Computed values

Formula  System  Method  Remark  [E(slab + n H2O) − E(bare slab) − n E(H2O)]/n [eV]
free-standing (100) slab of nonpolar orthorhombic (Pbcn) ZrO2 with 6 cation layers  top and bottom surfaces each with 2 H2O added per 29 Å², Miller indices of the 5.0 × 5.6 × 5.2 Å cell  PBEsol on r2SCAN+rVV10 geometries  the same calculation in r2SCAN+rVV10 missed its lab check; the Pbcn crystal isn't quite a minimum; the bare film is only metastable  -1.862